| Formula | Space group | System | Method | Remark | Result |
|---|---|---|---|---|---|
| RuAl6 | #63 | r²SCAN geometry, b < a < c setting | LAK + Boltzmann transport with a constant mean free path | the same calculation in r2SCAN missed its lab check; so anisotropic that a polycrystal's value can lie far from the mean | apparent carrier density 1/(e·abs(⟨RH⟩)) at 295 K 2.36 ×10²² cm⁻³; Hall mobility at 295 K divided by the mean free path in nm 1.05 cm²/(V s) |
| hydroxylated α-Al2O3(0001) surface (15.3 bridging OH nm⁻²) | - | reaction O-H* + Ti(OiPr)4 → O-Ti(OiPr)3* + iPrOH (first ligand exchange), periodic surface cell, 1.37 nm² | transition-state theory on HSE06-D3(BJ)//r2SCAN+rVV10 | r2SCAN+rVV10 missed its lab check on barriers | log10(k/s⁻¹) from the adsorbed state at 100 °C 1.0; log10(k/s⁻¹) from the adsorbed state at 200 °C 3.4; log10(k/s⁻¹) from the adsorbed state at 300 °C 5.0; log10(k/s⁻¹) from the adsorbed state at 400 °C 6.2 |
| clean (110) surface of GaAs | - | surface Ga atom (bonded to 3 As, and to N of the adsorbate; 0.1 Å below the adsorbate-free surface's top heavy atom; one of 2 alike) beside the adsorbed product of the step Hf(NMe2)4 → Hf(NMe2)3* + NMe2*, surface concentration Γ = 0.74 nm⁻² | HSE06 ΔSCF on r2SCAN+rVV10 geometries | its lab check passed, but had no case like this; its calibration, in a metal, may not carry over; the product may have lower forms | Ga 2p3/2 BE (vs. E_vac of the adsorbate-free surface, one-point calibration to experiment) 1121.62 eV |
| amorphous SiO2 with 4.1 OH per 100 Å² of surface | - | (diethylamino)trimethylsilane adsorbed, supercell area 1.45 nm², p_gas = 10 Pa | transition-state theory on optB88-vdW//r2SCAN+rVV10 | not checked against measurements; one patch of a glass that a learned potential made; the slab has a lower form | log10 of the equilibrium site occupancy (fraction of sites) by the intact molecule at 250 °C, neglecting reactions -3.3 |